r²SCAN predicts that a Si dangling bond (backed by two Ge and one Si) with added O near the interface of HfO2/SiO2 on Si0.75Ge0.25(001) strained to Si (interface 4: lower (001) face of Si₀.₇₅Ge₀.₂₅ abutting SiO₂, 0.6 Å into Si₀.₇₅Ge₀.₂₅) (remark: one site in one model; shallow levels aren't counted; a lower structure may be missing; the passivant also bonds to other atoms) has a q (E_VBM ≤ E_F ≤ E_CBM, Si₀.₇₅Ge₀.₂₅) of -1 e.
TASK gives an O vacancy near the interface of SiO₂ on a Si₀.₇₅Ge₀.₂₅(001) layer strained to the Si lattice (2-coordinated site (all Si) in amorphous SiO₂, 2.7 Å away from interface 1) (remark: one site in one model; shallow levels aren't counted) a q (E_VBM ≤ E_F ≤ E_CBM, Si₀.₇₅Ge₀.₂₅) of 0.00 e.